First-principles data

* rhombohedral ZnCdS2 in R3m, #160: DFT-HSE06 calculated direct band gap 2.446 eV
* 2H delafossite silver aluminate: B3PW91 calculated direct band gap 4.425 eV
* NaCaLaBr6 in P3: GW (G0W0@r2SCAN) calculated direct band gap 6.623 eV
* ZnHfO3 in R-3: DFT (LDA) calculated direct band gap 4.154 eV
* monoclinic SnBr2I2 in C2/c, #15, pressurized to 1.5 GPa: revPBE0 calculated direct band gap 3.627 eV
* orthorhombic Mg4CdS2Se3 in Imm2, #44: HSE12s+SOC calculated direct band gap 3.013 eV
* tetragonal Ga4CO4 in I-4, #82: B1WC calculated direct band gap 3.404 eV
* monoclinic GaInSe3 in P21/m, #11: LDA (VWN) calculated direct band gap 0.490 eV